First-principles data

crystal; space group; system; method; remark; result
LiReO3; R3c; -; r2SCAN; -; "mass per unit volume 8.00 g cm⁻³; energy relative to competing phases 49 meV atom⁻¹; cohesive energy 5.39 eV per atom; N(EF) 0.42 per eV per atom"
tetragonal LaNiAsO; P4/nmm, no. 129; (102) surface; r2SCAN; on (102), nearest to Ni; "energy barrier for dissociating gaseous H2 on the surface (r²SCAN) 0.62 eV; r2SCAN H2* dissociation barrier 0.72 eV; ETS for H2 dissociation in r2SCAN 0.62 eV; E_ads(dissociated H2, adjacent fragments, r2SCAN) 0.46 eV"
rhombohedral Ga2Al5IrO12; R3, no. 146; -; HSE06; -; minimum vertical separation between the two lowest conduction bands near the CBM (HSE06, up to 5 eV) 0.79 eV
tetragonal Rb5SnF4; I-4, no. 82; -; r2SCAN; -; enthalpy of formation -2.3 eV per atom